At the r2SCAN level, the (11-20) ordered Mg0.5Cd0.5S surface (space group No. 160) (8.1 Å thick film) shows an ionization energy of 6.54 eV.
According to PBE+D4, a sheet of Bi2Te2Se (space group R-3m) (1 layer) has an ionization energy of 5.27 eV.
At the HSE06@PBE level, the (11-20) CuPt-ordered InP0.5As0.5 surface (6.3 Å thick film) shows an ionization energy of 5.37 eV.
According to LDA, a sheet of Janus PtSSe (space group P3m1) (2 layers) (remark: doubtful) has an ionization energy of 4.64 eV.
According to r2SCAN, the (010) Zn3S2Se surface (space group No. 44) (17.3 Å thick film) has an ionization energy of 6.02 eV.
According to LDA, a two-dimensional crystal of SnTiSe4 (space group No. 11) (2 monolayers) has an ionization energy of 5.71 eV.
At the r²SCAN+D3(BJ) level, a two-dimensional crystal of ordered In0.25Ga0.75Se (space group No. 11) (3 monolayers) (remark: doubtful) shows an ionization energy of 5.56 eV.
According to PBE+D3(BJ), a two-dimensional crystal of antimony tribromide (space group No. 12) (1L nanosheet) has an ionization energy of 6.66 eV.
At the PBE level, the (11-20) HgBe3S2Se2 surface (space group No. 160) (9.1 Å thick film) shows an ionization energy of 5.22 eV.
At the LDA level, the (001) rock salt rubidium bromide surface (6.8 Å thick film) shows an ionization energy of 5.76 eV.
According to PBE, the (11-20) delafossite CuLaO2 surface (7.6 Å thick film) has an ionization energy of 3.58 eV.
According to LDA, a sheet of Cd2FeCoBr8 has an ionization energy of 5.83 eV.
At the PW91 level, the (100) t-zirconium dioxide surface (9.0 Å thick film) shows an ionization energy of 5.06 eV.
At the PW91 level, the (11-20) surface of BaCaF4 (space group R-3m) (6.3 Å film) shows an ionization energy of 5.82 eV.
According to PBEsol, the (10-10) lithium hexafluorohafnate surface (space group No. 162) (8.6 Å thick film) has an ionization energy of 8.80 eV.
According to PBE+D3(BJ), a two-dimensional crystal of ordered WS1.5Se0.5 (space group No. 6) (3 monolayers) (remark: doubtful) has an ionization energy of 5.23 eV.
According to PBE+D3(BJ), a neutral missing Te atom (VTe) (next to 3 Sb and 3 Sn) in a sheet of BiSnSbTe4 (supercell of 28 atoms) has an ionization energy of 4.31 eV.
According to PBEsol, the (11-20) surface of ZnGeAs2 (space group R3m) (8.0 Å film) has an ionization energy of 4.88 eV.
According to r2SCAN, the (110) cubic aluminium phosphide surface (7.7 Å thick film) has an ionization energy of 6.03 eV.
According to r²SCAN+rVV10, the (010) PbLiOI surface (space group No. 12) (6.1 Å thick film) has an ionization energy of 5.90 eV.
According to PBEsol, the (010) Al3As2Sb surface (space group No. 44) (18.6 Å thick film) has an ionization energy of 4.87 eV.
According to PBE, the (100) AlGa2NP2 surface (space group No. 44) (3.6 Å thick film) has an ionization energy of 5.19 eV.
According to PBE+D3, the (11-20) ordered AlP0.2As0.8 surface (space group No. 160) (4.0 Å thick film) has an ionization energy of 5.61 eV.
According to PBE, the (11-20) ordered Mg0.2Zn0.8S surface (space group No. 160) (7.8 Å thick film) has an ionization energy of 6.21 eV.